Crystal  Space group  Case  Method  Calculated smallest direct gap [eV]
PbTiN$_2$  P4/nmm  -  HSE  1.205
ordered Zr$_{0.75}$Ti$_{0.25}$S$_2$  Amm2  -  r²SCAN  0.844
ScYAl$_2$O$_6$  P-3m1  -  GGA-PBEsol  4.176
CaCl$_2$  -  two-dimensional crystal, +3% in-plane uniaxial strain perpendicular to the shortest lattice vector, other dimensions fixed  HSE06@PBE  7.629